Simulation summary

Formula & Symmetry & Case & Theory & Remark & Result \\
\hline
NiZnAs (nickel zinc arsenide) & P4/nmm, #129 & neutral Ni_{i} center, 24-atom supercell & OFR2 & - & DOS within ~0.4 eV of E_F 0.466 states/eV per atom \\
dinickel boride & I4/mcm, #140 & Ta_{Ni} center, 1 out of 16 & r2SCAN & - & DOS within ~0.4 eV of E_F 0.501 states/eV per atom \\
CrPd9Au2 intermetallic & P4/mmm, #123 & Ag_{Au} center, 1 out of 4 & PBEsol & not the ground state & DOS within ~0.4 eV of E_F 1.199 states/eV per atom; spin polarization near the Fermi level 20.58 %; total spin magnetic moment of the cell 5.828 μB; maximum site-projected spin moment 2.675 μB \\
Au5In6Sb4 & P1 & Cd substituting for In (site 5 of 6), 1 in 12 & HSE06 & - & DOS within ~0.4 eV of E_F 0.314 states/eV per atom \\
Ba3CrN3 (barium chromium nitride) & P6_3/m, #176 & O_{N} center, 1 out of 12 & PBEsol & - & DOS within ~0.4 eV of E_F 0.298 states/eV per atom; spin polarization near the Fermi level 11.09 %; total spin magnetic moment of the cell 0.890 μB; maximum site-projected spin moment 0.599 μB \\
Pt4Ni3Pd3Cu2 intermetallic & I4/mmm, #139 & - & HISS & - & DOS within ~0.4 eV of E_F 0.424 states/eV per atom; spin polarization near the Fermi level -28.65 %; maximum site-projected spin moment 1.440 μB \\
Sn4S6SeTe & P3m1, #156 & Al_{Sn} center (site 4 of 4), 1 out of 16 & r2SCAN+D3(BJ) & - & DOS within ~0.4 eV of E_F 0.213 states/eV per atom \\
Pt3Ni5 intermetallic & Cmmm, #65 & Pd_{Pt} center (next to 8 Ni and 4 Pt), 1 out of 12 & PBEsol & - & DOS within ~0.4 eV of E_F 1.509 states/eV per atom; spin polarization near the Fermi level -44.00 %; total spin magnetic moment of the cell 17.43 μB; maximum site-projected spin moment 0.716 μB \\